First-principles data

r2SCAN meta-GGA predicts that chalcopyrite Ga$_{0.5}$Al$_{0.5}$N has a heat of formation of -1.13 eV per atom.

r2SCAN+rVV10 gives Bi$_2$In$_4$S$_9$ (space group P2$_1$/m, No. 11) a heat of formation of -0.67 eV per atom.

r2SCAN+rVV10 gives Tl2AuAsBr6 (space group P1) a heat of formation of -0.58 eV per atom.

r2SCAN+rVV10 predicts that ordered TiTe$_{0.5}$Se$_{1.5}$ (space group Pm, No. 6) has a heat of formation of -1.19 eV per atom.

r2SCAN meta-GGA predicts that Sc$_6$N$_5$ (space group C2/m, No. 12) has a heat of formation of -2.00 eV per atom.

r2SCAN meta-GGA predicts that titanium pyroarsenate (space group C2/c, No. 15) has a heat of formation of -1.89 eV per atom.

r2SCAN meta-GGA gives a substitutionally disordered alloy of Co$_2$FeGa$_{0.75}$Si$_{0.25}$ (space group Fm-3m, No. 225) a heat of formation of -0.31 eV per atom.

r2SCAN+rVV10 gives PbGa$_2$ZrCl$_8$ (space group P2/m, No. 10) a heat of formation of -1.48 eV per atom.

r2SCAN meta-GGA predicts that Nb$_7$Mo (space group P4/mmm, No. 123) has a heat of formation of -0.03 eV per atom.

r2SCAN+rVV10 predicts that LiSc3Cl8 (space group R-3m) has a heat of formation of -2.34 eV per atom.

r2SCAN meta-GGA predicts that Sc$_8$C$_4$N (space group R-3m, No. 166) has a heat of formation of -0.81 eV per atom.

r2SCAN+rVV10 predicts that a substitutionally disordered alloy of Sr$_3$Si$_{0.625}$Ge$_{0.375}$O (space group Pnma, No. 62) has a heat of formation of -1.57 eV per atom.

r2SCAN meta-GGA predicts that a substitutionally disordered alloy of Ca$_{0.625}$Cr$_{0.375}$O (space group Fm-3m, No. 225) (remark: The cell didn't keep the structure that is given, since it was strained by 5%, so its values are those of a distorted form) has a heat of formation of -2.63 eV per atom.

r2SCAN meta-GGA predicts that a substitutionally disordered alloy of LaRh$_{0.733}$Pt$_{0.267}$ (space group Cmcm, No. 63) has a heat of formation of -0.91 eV per atom.

r2SCAN+U gives a random alloy of Ta2V0.5Ni0.5O6 (space group P42/mnm) a heat of formation of -2.91 eV per atom.

r2SCAN+rVV10 predicts that β-germanium monotelluride has a heat of formation of -0.02 eV per atom. When GeTe (R3m) is measured, the formation enthalpy is -7.8 kcal/mol (298 K).

r2SCAN+rVV10 gives a substitutionally disordered alloy of Pb$_{0.933}$Cu$_{0.067}$S (space group Fm-3m, No. 225) (remark: The cell didn't keep the structure that is given, since its atoms moved up to 1.3 Å from their sites, so its values are those of a distorted form) a heat of formation of -0.61 eV per atom.

r2SCAN+rVV10 gives Sb(TeO3)Cl (space group Pnma) a heat of formation of -1.26 eV per atom.

r2SCAN meta-GGA predicts that a substitutionally disordered alloy of Ga$_{0.75}$P$_{0.25}$N (space group P6$_3$mc, No. 186) (remark: The cell didn't keep the structure that is given, since its atoms moved up to 1.6 Å from their sites, so its values are those of a distorted form) has a heat of formation of -0.34 eV per atom.

r2SCAN meta-GGA gives Ruddlesden–Popper Sr$_3$Ti$_2$O$_7$ a heat of formation of -3.40 eV per atom.

r2SCAN meta-GGA predicts that Sr-fresnoite (Sr$_2$TiSi$_2$O$_8$) has a heat of formation of -3.26 eV per atom.

r2SCAN+U gives CaTi$_4$O$_8$ (space group P-1, No. 2) a heat of formation of -3.23 eV per atom.

r2SCAN meta-GGA gives a substitutionally disordered alloy of Zr$_2$Si$_{0.5}$Co$_{0.5}$ (space group I4/mcm, No. 140) a heat of formation of -0.44 eV per atom.

r2SCAN meta-GGA predicts that SrAgP (space group P6$_3$/mmc, No. 194) has a heat of formation of -0.89 eV per atom.

r2SCAN meta-GGA predicts that CaAs$_2$O$_6$ (space group P-31m, No. 162) has a heat of formation of -1.94 eV per atom.

r2SCAN+rVV10 predicts that MnSnS$_4$ (space group P2/m, No. 10) has a heat of formation of -0.61 eV per atom.

r2SCAN meta-GGA gives SrY2O4 (space group Pnma) a heat of formation of -3.63 eV per atom.

r2SCAN+rVV10 gives a substitutionally disordered alloy of MgTeSe (62.5% Se) (space group P6$_3$mc, No. 186) a heat of formation of -1.28 eV per atom.

r2SCAN meta-GGA predicts that Ruddlesden-Popper barium orthostannate (space group I4/mmm, No. 139) has a heat of formation of -2.61 eV per atom.

r2SCAN+U gives a substitutionally disordered alloy of Mo$_{0.25}$V$_{0.75}$O$_2$ (space group P4$_2$/mnm, No. 136) a heat of formation of -2.35 eV per atom.

r2SCAN+U predicts that a substitutionally disordered alloy of Ni$_{0.917}$Mg$_{0.083}$Ta$_2$O$_6$ (space group P4$_2$/mnm, No. 136) has a heat of formation of -2.83 eV per atom.

r2SCAN+U gives La$_4$V$_5$Si$_4$O$_{22}$ (space group P-1, No. 2) a heat of formation of -3.20 eV per atom.